First-principles data

Task: estimate the r²SCAN+D3(BJ)-ATM result for cubic SrCaAlNbO6 in F-43m, cubic.
Answer: effective mass of electrons 0.90 mₑ

Task: estimate the DFT (PBEsol) result for tetragonal Nb2NiAl8 in P4/mmm, tetragonal.
Answer: ΔE_f -0.32 eV atom⁻¹